Calculated properties

Q: What does DFT-PBEsol give for the rock-salt DyS(110) surface (d_slab = 7.8 Å) (remark: not the ground state)?
A: The mean nearest-neighbour distance is 2.701 angstrom, the slab thickness between the outermost nuclei is 5.986 angstrom and the minimum nearest-neighbour distance is 2.643 angstrom.

Q: What does DFT-r2SCAN give for the monoclinic Pd2NiTe6(010) surface (space group C2/m, no. 12) (d_slab = 8.0 Å)?
A: The mean nearest-neighbour distance is 2.561 angstrom, the slab thickness between the outermost nuclei is 6.493 angstrom and the minimum nearest-neighbour distance is 2.431 angstrom.

Q: What does DFT-r2SCAN give for the cubic NbMo(110) surface (space group Pm-3m, no. 221) (d_slab = 9.0 Å)?
A: The mean nearest-neighbour distance is 2.724 angstrom, the slab thickness between the outermost nuclei is 6.696 angstrom and the minimum nearest-neighbour distance is 2.720 angstrom.

Task: estimate the DFT-r2SCAN result for the orthorhombic Sc2SbSe(001) surface (space group Pnma, no. 62) (d_slab = 6.7 Å).
Answer: mean nearest-neighbour distance 2.582 angstrom, slab thickness between the outermost nuclei 5.551 angstrom and minimum nearest-neighbour distance 2.464 angstrom